Compound & Case & Functional & Remark & Core-level Zn 2p3/2 binding-energy shift (relative to the substrate's own line) [eV] & Initial-state part of the Zn 2p3/2 shift (relative to the substrate's own line) [eV] & Final-state (screening) part of the Zn 2p3/2 shift (relative to the substrate's own line) [eV] \\
\hline
clean a-InGaZnO$_{4}$ slab & surface Zn atom (bonded to 3 O, and to O of the adsorbate; 1.5 Å below the adsorbate-free surface's top heavy atom) beside intact adsorbed AlMe2(OiPr), adsorbed at a surface density of 0.86 × 10¹⁴ per cm² & r2SCAN ΔSCF on r2SCAN+rVV10 geometries & its lab check passed, but had no case like this; one small patch, and a learned potential made the glass & 0.09 & -0.06 & 0.15 \\